With r²SCAN, we obtain for Sn in Si(001) under +4% strain exposed to F at Δμ_F = −0.45 eV a γ_surf of 1.15 J m-2, a threshold chemical potential for clearing of -0.697 eV, a separation from the nearest phase boundary of 0.21 eV and a ΔE (segregation) of -0.188 eV.